crystal & space group & functional & result \\
\hline
Sc4HfZr3N8 & R-3m & DFT-r2SCAN & bulk modulus B 238 GPa \\
La$_{2}$YSbO$_{7}$ & Imma, orthorhombic & DFT-r2SCAN & hydrostatic pressure coefficient of the energy gap 37.4 meV/GPa; calculated dE_g/d ln V -5.81 eV; calculated direct band gap deformation potential ∂E$_{g}$,dir/∂ln V -5.40 eV; bulk modulus 155 GPa \\